Calculated properties

1. cubic Mo (molybdenum) (space group Im-3m, no. 229), (0 0 1) slab, 9.5 Å slab: optB88-vdW density of states N(E) averaged over approximately EF ± 0.2 eV 0.913 states/eV per atom
2. cubic Ta3Sn (space group Pm-3n, no. 223), hafnium atom occupying a tantalum lattice site (HfTa), with 8.33% hafnium: DFT (PBEsol) (remark: doubtful: the average over energy may be far from the value at the Fermi level itself, and can even change the other way) density of states N(E) averaged over approximately EF ± 0.4 eV 0.983 states/eV per atom